DFT results

bare TiN(100) versus amorphous Si3N4 with 4.3 NH2 and 4.3 NH per nm², initial uptake of bis(ethylcyclopentadienyl)ruthenium after the inhibitor 1,2,4-triazole (100 Pa; a layer with a one-molecule gap in each cell wherever it stays), precursor at 10 Pa / transition-state theory on rev-vdW-DF2//r2SCAN+rVV10 (no better than guessing on published processes) (remark: this method missed its lab check on sticking probabilities; first steps on ideal surfaces, not a film's selectivity; one patch of a glass that a learned potential made; the slab has a lower form; this approach missed its lab check on selectivity; uptake on Si3N4 is rough; uptake on TiN(100) may be too low) / log10 of the uptake rate on TiN(100) over that on Si$_{3}$N$_{4}$ at 150 °C: -39.9 / log10 of the uptake rate on TiN(100) over that on Si$_{3}$N$_{4}$ at 250 °C: -32.2 / log10 of the uptake rate on TiN(100) over that on Si$_{3}$N$_{4}$ at 350 °C: -26.9